DFT results

LDA predicts that MoP [P6_3/mmc] has a mean density of states in a window of roughly ±0.4 eV centred on E_F of 0.445 states/eV per atom.

PBEsol gives a two-dimensional (2D) nanosheet of PbGeAs2 (remark: doubtful: the gap is so narrow that the bands may be crossed or inverted) a calculated lowest direct bandgap of 0.024 eV.

PET-OMat-S (machine-learned potential) gives Sn2Si4CGe5 [P3m1] a mean atomic volume of 22.3 Å^3/atom.

PBE+U gives Li2EuNb2O7 [Cmcm] a cell parameter a of 18.31 Å, a lattice parameter b of 5.667 Å and a c lattice constant of 5.651 Å.